Simulation summary

Within r2SCAN, hexagonal SrAgP in No. 194 is found to have a formation energy of -0.89 eV/atom.
A neutral Ca vacancy in CaPd2Sn in P63/mmc (32-atom cell, from the pure elements) was studied in rev-vdW-DF2 (remark: doubtful: it includes the strain energy of another functional's geometry), where its defect formation enthalpy ΔH_f equals 3.21 eV.
Within PET-OMat-S (machine-learned potential), the (100) surface plane of orthorhombic Co2NiAgAl4 in No. 65 (d_slab = 9.1 Å) is found to have a surface energy per unit area of 1.66 J/m2.
Within r2SCAN, a neutral In vacancy (site 1 of 3) in In3AlAs2Sb2 in P1 (32-atom cell) (remark: doubtful) is found to have a net spin magnetization integrated over the cell of 0.483 μB and a largest local spin magnetic moment μ_spin of 0.103 μB.
Within HSE06, the (0001) surface of Mg3Au2Ag2 in R-3m (13.4 Å film) (remark: doubtful: it includes the strain energy of another functional's geometry) is found to have a surface energy per unit area of 0.89 J/m2.
Within PBEsol, the (010) surface plane of monoclinic CdZn3Se2Te2 in No. 8 (d_slab = 8.4 Å) is found to have an electron affinity of 3.75 eV.
Within r2SCAN+rVV10, a neutral Si-on-Ge antisite in orthorhombic ordered Ge0.25Si0.75 in No. 59 (in the silicon-rich limit, using a cell of 32 atoms) is found to have a defect formation enthalpy ΔH_f of 0.01 eV.
The (100) surface plane of tetragonal UAsS in No. 129 (d_slab = 3.8 Å) was studied in PBEsol+SOC, where its E_vac − E_F equals 4.97 eV.
The (110) surface of LiMnF4 in P21/c (8.5 Å film) was studied in HISS, where its electron affinity equals 4.69 eV.
Within r2SCAN, a Hf dopant on a vanadium site (6-fold site) in rhombohedral V7Ni6 in No. 166 (1 of 28 replaced) is found to have a cell parameter a of 4.665 angstrom, a lattice constant c of 24.96 angstrom, a mean distance between the dopant and its 6 nearest neighbours of 2.469 angstrom and a per-atom volume change ΔV/V_0 of 1.315 %.
An Al dopant on a Zn site in tetragonal Cu9Zn2Ge in No. 123 (1 of 8 replaced) was studied in HSE06, where its substitution energy equals -0.48 eV.
Within r2SCAN+rVV10, a Cd dopant on a Cu site in cubic Ni3CuO in No. 221 (1 of 8 replaced) is found to have an electronic density of states near the Fermi level (within about 0.4 eV) of 0.948 states/eV per atom.
Within r2SCAN, a Tl dopant on a Hg site in wurtz-stannite Cu2HgSiSe4 (1 of 4 replaced) is found to have a cell parameter a of 8.163 angstrom, a lattice parameter b of 6.787 angstrom, a lattice constant c of 6.603 angstrom, a mean distance between the dopant and its 4 nearest neighbours of 2.900 angstrom and a per-atom volume change ΔV/V_0 of 1.488 %.
Within LDA, the (100) surface plane of tetragonal Pd4Au5 in No. 139 (d_slab = 4.3 Å) (remark: doubtful: it includes the strain energy of another functional's geometry) is found to have a surface energy per unit area of 2.14 J/m2.
Within PET-OMAD-S (machine-learned potential), monoclinic CdHgMg4S4Se2 in No. 6 is found to have a V/N of 24.5 Å^3/atom.
Within HSEsol, the (110) surface of Fe5Co4Ni in P4/m (8.8 Å film) is found to have an electronic density of states near the Fermi level (within about 0.2 eV) of 0.235 states/eV per atom, a spin polarization ratio near the Fermi energy of 7.93 % and a largest local spin magnetic moment μ_spin of 3.415 μB.
Cd substituting for Au (site 1 of 3) in Ni3Au5 in Cmmm (1 in 20) was studied in GAM, where its electronic density of states near the Fermi level (within about 0.4 eV) equals 1.366 states/eV per atom, its spin polarization ratio near the Fermi energy equals -13.10 %, its net spin magnetization integrated over the cell equals 0.886 μB and its largest local spin magnetic moment μ_spin equals 0.150 μB.
The (110) surface of PdIrTe3 in Cmc21 (8.0 Å film) was studied in HSE06, where its E_vac − E_F equals 5.06 eV.
tetragonal HfTaFe2Ga10 in No. 139 was studied in rSCAN, where its electronic density of states near the Fermi level (within about 0.4 eV) equals 0.405 states/eV per atom.
A Co dopant on a Ni site in alpha-K3NiO2 (1 of 4 replaced) was studied in r2SCAN, where its theoretical widest gap in the density of states around E_F equals 0.855 eV and its theoretical gap between the highest occupied and lowest unoccupied levels equals 0.855 eV.
tetragonal MgTaPd6 in No. 123 was studied in PBEsol, where its electronic density of states near the Fermi level (within about 0.4 eV) equals 0.541 states/eV per atom.
tetragonal Cu4Pd2Co8NiPt in No. 139 was studied in r2SCAN, where its electronic density of states near the Fermi level (within about 0.4 eV) equals 0.829 states/eV per atom, its spin polarization ratio near the Fermi energy equals -68.88 %, its largest local spin magnetic moment μ_spin equals 2.044 μB and its mixing enthalpy with respect to P4/mmm Cu2PdCo4Ni and P4/mmm Cu2PdCo4Pt equals 2.567 meV/atom.
Within r2SCAN, a neutral C vacancy (next to 3 Si and 1 Ti) in TiSi2NbC4 in P3m1 (32-atom cell, from the pure elements) is found to have a defect formation enthalpy ΔH_f of 2.54 eV.
triclinic YRuAl11 in No. 2 was studied in v2-sregTM, where its electronic density of states near the Fermi level (within about 0.4 eV) equals 0.410 states/eV per atom.
Within PBEsol, the (100) surface plane of PbFCl-type CeOCl in No. 129 (d_slab = 4.0 Å) is found to have a surface energy per unit area of 0.50 J/m2.
Within PBEsol, the (010) surface plane of orthorhombic Y2FeIrGa4 in No. 38 (d_slab = 8.4 Å) (remark: not the ground state) is found to have a magnetization M of 0.24 μB/atom.
Within r2SCAN, a neutral vacancy on the Rb sublattice (13-fold site) in tetragonal Rb5CoTeO2 in No. 123 (36-atom cell, μ_i = μ_i(pure element)) is found to have a defect formation enthalpy ΔH_f of 1.13 eV.
In substituting for Zn (next to 8 Ni) in ZrNi3Zn2 in P-3m1 (25% In) was studied in r2SCAN+rVV10, where its electronic density of states near the Fermi level (within about 0.4 eV) equals 0.600 states/eV per atom.
Within PBEsol, Li3AlGa2O6 in Cm is found to have a formation energy of -2.09 eV/atom.
Within HLE17, a neutral N vacancy in a sheet of CuC3NH4I (40-atom cell) (remark: doubtful) is found to have an E_vac − E_VBM of 6.02 eV.
A neutral Ag interstitial in Y3AgIn3Ge2 in P31m (27-atom cell) was studied in PBEsol, where its electronic density of states near the Fermi level (within about 0.4 eV) equals 0.457 states/eV per atom.
Within r2SCAN+SOC, the (010) surface plane of orthorhombic WMo2Ge6 in No. 71 (d_slab = 12.3 Å) (remark: doubtful: it includes the strain energy of another functional's geometry) is found to have a surface energy per unit area of 1.58 J/m2.